Calculated properties

When CsMg2Hg2As3 (Pmmm) is calculated with DFT-HSE06, the V/N is 27.6 Å^3/atom.

We ran DFT-r2SCAN on YLa2Mg (C2/m) and found that its cell length a is 7.627 Å, its cell parameter along the b axis is 7.626 Å, its unit-cell parameter c is 9.841 Å, its mass density is 4.922 g/cc, its mean nearest-neighbor separation is 3.424 Å and its cell angle beta (conventional cell) is 112.8 degrees.

We ran DFT-r2SCAN on ordered AlP0.5Sb0.5 (Cm) and found that its cell length a is 13.64 Å, its cell parameter along the b axis is 4.115 Å and its unit-cell parameter c is 11.63 Å.

When Ag3Ti2 (P4/nmm) is calculated with r²SCAN+SOC, the net magnetic moment μ is 0.14 Bohr magnetons per atom.

We ran HISS on a Bi_Ge center (site 1 of 3) in ordered Sn0.4Ge0.3Si0.3 (Cm) (1 in 9) and found that its density of states within about 0.4 eV of the Fermi energy is 0.135 states/eV per atom.

We ran DFT (LDA) on the (010) surface of V3S4 (C2/m) (7.9 Å film) (remark: not the ground state) and found that its density of states within about 0.2 eV of the Fermi energy is 0.871 states/eV per atom, its spin polarisation in the vicinity of the Fermi level is 26.01 % and its maximum site-projected spin moment is 1.644 μB.

When the (110) surface of zircon-type VHoO4 (7.5 Å film) is calculated with DFT-PBEsol, the mean nearest-neighbor separation is 1.800 Å, the slab thickness between the outermost nuclei is 6.939 Å and the smallest interatomic separation is 1.695 Å.

When Li3KCs2Se3O12 (Imm2) is calculated with SCAN+rVV10 (remark: doubtful: it includes the strain energy of another functional's geometry), the formation enthalpy is -1.61 eV/atom.

When Sn3NiIr7Ge (Cm) is calculated with DFT-r2SCAN, the average distance from Ge to its 9 nearest neighbors is 2.671 Å and the average distance from Sn to its 9 nearest neighbors is 2.725 Å.

We ran DFT-r2SCAN on the (001) surface of pyrite-type PbO2 (10.8 Å film) and found that its VBM depth below vacuum is 7.87 eV.

We ran DFT-PBEsol on a Co_Ir center in IrMnHf2 (Fm-3m) (1 in 8) and found that its substitution energy is 1.33 eV.

We ran DFT (LDA) on SnGe5Se3Te3 (Cm) (remark: doubtful: it includes the strain energy of another functional's geometry) and found that its formation enthalpy is -0.21 eV/atom.

We ran DFT-HSE06 on an In_Cu center in stannite ZnCu2GeSe4 (1 in 10) (remark: doubtful) and found that its calculated maximum gap around the Fermi energy is 0.398 eV. In the lab, undoped ZnCu2GeSe4 (phase not stated) shows a band gap of 1.6 eV (direct).

We ran DFT-HSE06 on the (100) surface of CuZr8 (I4/mmm) (18.9 Å film) and found that its work function φ is 3.36 eV.

We ran DFT-r2SCAN on the (11-20) surface of Ti4C3O (R-3m) (4.6 Å film) and found that its density of states within about 0.2 eV of the Fermi energy is 0.319 states/eV per atom.

We ran DFT-r2SCAN on the (110) surface of AgCaBa4 (P4/mmm) (5.8 Å film) and found that its mean nearest-neighbor separation is 3.663 Å, its slab thickness between the outermost nuclei is 3.262 Å and its smallest interatomic separation is 3.276 Å.

We ran DFT-PBEsol on a (101) film of LaY2Sc2 (about 12 Å thick (on the ordered crystal's own axes), with Hf for the outermost Sc) and found that its density of states within about 0.2 eV of the Fermi energy is 1.693 states/eV per atom.

We ran r²SCAN+SOC on a Ta_Sc center in InTi2ScC (P2/m) (1 in 6) and found that its density of states within about 0.4 eV of the Fermi energy is 0.655 states/eV per atom.

We ran DFT-HSE06 on the (101) surface of Al2Ru3Ti (P4/mmm) (11.4 Å film) and found that its work function φ is 4.15 eV.

We ran DFT (LDA) on a Se_Sb center in ordered Ga0.5Al0.5Sb (C222) (1 in 16) (remark: doubtful: it includes the strain energy of another functional's geometry) and found that its substitution energy is -0.37 eV.

When a neutral V_Mg center in InMgBr3 (Pnma) (40-atom cell, from the pure elements) is calculated with DFT-HSE06 (remark: doubtful: it includes the strain energy of another functional's geometry), the formation energy is 3.45 eV.

When a neutral V_Ti center (site 3 of 3) in Ti5NbO12 (C2/m) (36-atom cell, from the pure elements) is calculated with r²SCAN+D3(BJ) (remark: doubtful: it includes the strain energy of another functional's geometry), the formation energy is 10.43 eV.

When a neutral Mn-on-Al antisite (next to 9 Al and 2 Co) in MnCoAl12 (Amm2) (42-atom cell, from the pure elements) is calculated with DFT (LDA) (remark: doubtful: it includes the strain energy of another functional's geometry), the formation energy is 0.12 eV.

When the (11-20) surface of ordered BaS0.25Se0.75 (R-3m) (9.2 Å film) is calculated with HISS (remark: doubtful: it includes the strain energy of another functional's geometry), the surface formation energy is 0.66 J/m².

When the (11-20) surface of BaGeOsO6 (P312) (7.7 Å film) is calculated with vdW-DF3-opt1, the electron affinity χ is 4.94 eV.

When the (100) surface of Zn3Ni4Ge (I4/mmm) (7.7 Å film) is calculated with HISS (remark: doubtful: it includes the strain energy of another functional's geometry), the surface formation energy is 1.51 J/m².

We ran DFT-PBEsol on a C_N center in U2N2Te (I4/mmm) (1 in 10) and found that its substitution energy is 2.66 eV.

When the (100) surface of PtNa2Se2 (Cmc2_1) (7.4 Å film) is calculated with DFT-PBEsol, the electron affinity χ is 3.28 eV.

We ran DFT (LDA) on the (100) surface of PtNi2Ga (I-4m2) (7.5 Å film) and found that its work function φ is 5.24 eV.

When a slab cut parallel to the (100) plane of CdCsAs (about 9 Å thick (on the ordered crystal's own axes), with Sb for the outermost As) is calculated with DFT-PBEsol, the electron affinity χ is 2.63 eV.

We ran DFT-PBEsol on GaAl5Sr (P4mm) and found that its formation enthalpy is -0.10 eV/atom.

We ran DFT-r2SCAN on a Bi_As center in Ga3CuAs2Te2 (P-4m2) (1 in 8) and found that its substitution energy is 1.10 eV.